Computed values

Within revTPSS, ScBiSb2Se3Te3 [Pm] (remark: doubtful: it includes the strain energy of another functional's geometry) is found to have a ΔEf of -0.5 eV atom⁻¹.
Within DFT-PBEsol, a 2D sheet of hafnium diselenide is found to have an average DOS within approximately ±0.4 eV of the Fermi level of 0.152 states/eV per atom.
Se substituting for Sb (site 2 of 4) in InGa6Sb7 [Imm2] (14.3% Se) was studied in DFT-PBEsol, where its lattice parameter a equals 4.451 Å, its lattice constant b equals 30.19 Å, its c equals 6.070 Å, its average nearest-neighbor distance at the 4-coordinate dopant site equals 2.563 Å and its volume change per atom equals -0.825 %.
Within optB88-vdW, a (010) slab of monoclinic AlGaAs2 [Cm] (6.0 Å thick layer) is found to have a computed minimum direct band gap of 1.345 eV.
Within DFT-PBEsol, a neutral O interstitial in Al4Sb3As [P-43m] (32-atom cell, from the pure elements) is found to have an energy of formation of -1.9 eV.
Within DFT-PBEsol, a (100) slab of monoclinic Sc3Al2N5 [C2/m] (4.4 Å thick layer) is found to have an average distance from each atom to its closest neighbor of 1.901 Å, a distance between the top and bottom atomic planes of the slab of 3.287 Å and a shortest interatomic distance of 1.822 Å.
Within DFT (r2SCAN), monoclinic Al6As4SbP [Cm] (remark: doubtful: it includes the strain energy of another functional's geometry) is found to have a ΔEf of -0.6 eV atom⁻¹.
A neutral Li vacancy in KLiHfN2 [Pmm2] (30-atom cell) was studied in DFT (LDA), where its M_tot per cell equals 0.956 μ_B and its largest single-site spin moment (m_max) equals 0.093 μ_B.
Within DFT (r2SCAN), the neutral Be vacancy (site 1 of 3) in tetragonal Be12Pt [I4/mmm] (52-atom host supercell) is found to have an average DOS within approximately ±0.4 eV of the Fermi level of 0.137 states/eV per atom.
Ag replacing Cu in triclinic CuMnO2 [P-1] (1 out of 8) was studied in DFT-PBEsol, where its M_tot per cell equals 0.000 μ_B and its largest single-site spin moment (m_max) equals 3.025 μ_B.
rhombohedral In2GaAl2P5 [R3m] was studied in DFT-PBE, where its computed minimum direct band gap equals 0.992 eV.
Within hybrid DFT (HSE06), HfTiO4 [I41md] is found to have a computed Eg of 3.9 eV. As measured, HfTiO4 (orthorhombic, Pbcn) has an optical gap of 3.42 eV (film, annealed, indirect allowed transition, XPS Hf:Ti 0.38:0.62, optical absorption).
orthorhombic ZrPtSiGe [Pmn21] was studied in WC, where its average DOS within approximately ±0.4 eV of the Fermi level equals 0.401 states/eV per atom.
C replacing N (site 1 of 4) in monoclinic Hf5ZrN6 [P2/m] (C doping level: 16.7%) was studied in SCAN, where its average DOS within approximately ±0.4 eV of the Fermi level equals 0.266 states/eV per atom.
rhombohedral Ni3SO6 [R3] was studied in DFT-PBE (remark: not the ground state), where its largest single-site spin moment (m_max) equals 1.579 μ_B.
Within DFT (r2SCAN), I replacing Te in monoclinic Cd3TeS2 [Cm] (1 out of 6) is found to have a lattice parameter a of 7.520 Å, a lattice constant b of 13.06 Å, a c of 7.037 Å, an average nearest-neighbor distance at the 4-coordinate dopant site of 3.080 Å and a volume change per atom of 1.494 %.
Within DFT (r2SCAN), MgAl [R-3m] is found to have an average DOS within approximately ±0.4 eV of the Fermi level of 0.413 states/eV per atom.
Within DFT-PBE, the neutral P vacancy (site 3 of 7) in monoclinic GaAl6P7 [Cm] (42-atom host supercell) (remark: doubtful: the moment doesn't fit the electron count, so bands are partly filled on this k-mesh) is found to have a M_tot per cell of 0.868 μ_B and a largest single-site spin moment (m_max) of 0.193 μ_B.
monoclinic Hf2GeSi3N8 [Cm] was studied in DFT-PBEsol, where its conduction-band effective mass equals 0.30 m0.
rhombohedral TiRuV2O6 [R3] was studied in PET-OMat-S (machine-learned potential), where its maximum phonon frequency at Γ (simulation cell) equals 615.6 1/cm.
Within optB88-vdW, a (11-20) slab of akimotoite (magnesium metasilicate) [R-3] (7.1 Å thick layer) is found to have an electron affinity χ of 3.5 eV.
A (100) slab of orthorhombic rhodium germanide [Pnma] (8.6 Å thick layer) was studied in DFT-PBEsol, where its average DOS within approximately ±0.2 eV of the Fermi level equals 0.681 states/eV per atom.
Within DFT-PBEsol, Al substituting for Ge (site 5 of 5) in GeC [Cm] (1 in 15) (remark: doubtful: it relaxed to a cell whose proportions differ from the given one's by over 8%) is found to have a ΔE_sub of 0.3 eV.
cubic iron [Fm-3m] was studied in PET-OMat-S (machine-learned potential), where its longitudinal acoustic velocity (polycrystalline average) equals 5.190 km s⁻¹, its shear sound speed (polycrystalline) equals 3.336 km s⁻¹ and its elastic Debye temperature θD equals 500.8 K. Measurements on Fe (Im-3m) find a longitudinal speed of sound of 5960 m/s (298 K, Armco iron) and a transverse speed of sound of 3.25 km/s. Measurements on Fe (phase not stated) find a Debye temperature of 453 K (32 to 95 K, calorimetric, heat capacity Debye fit).
Within PBE+D3(BJ), a 2D sheet of monoclinic WMoS4 [C2/m] (3-layer slab) is found to have a cleavage energy Ecl of 0.6 J m-2.
A (11-20) slab of wurtzite indium nitride (9.0 Å thick layer) was studied in hybrid DFT (HSE06), where its electron affinity χ equals 4.8 eV. In the lab, InN (P63mc) shows an electron affinity of 5.8 eV (approximate).
A (100) slab of tetragonal indium bismuthide [P4/nmm] (7.3 Å thick layer) was studied in RPBE (remark: doubtful), where its average DOS within approximately ±0.2 eV of the Fermi level equals 0.597 states/eV per atom.
Within DFT-PBE, a 2D sheet of SiSeS is found to have a maximum phonon frequency at Γ (simulation cell) of 560.0 1/cm and an E_mix (reference: SiS2 and SiSe2 sheets of the same type) of 3.655 meV atom⁻¹.
Within DFT (r2SCAN), the (111) surface of diamond-cubic Ge [Fd-3m] (16.6 Å film, hydrogen-capped) is found to have a computed Eg of 0.4 eV.
Within PET-OMAD-S (machine-learned potential), Sn replacing Nb in rhombohedral TiNbRu4Al2 [R-3m] (1 out of 4) is found to have a ΔE_sub of 0.9 eV.
Ni on a lattice site in β-cobalt (1 out of 27) was studied in WC, where its average DOS within approximately ±0.4 eV of the Fermi level equals 1.133 states/eV per atom, its DOS spin polarization near EF equals -61.00 %, its M_tot per cell equals 43.01 μ_B and its largest single-site spin moment (m_max) equals 1.690 μ_B.
Within DFT (LDA), the neutral Si vacancy (site 8 of 8) in monoclinic GeSi2 [Cm] (36-atom host supercell) is found to have a computed energy gap between occupied and unoccupied states of 0.000 eV.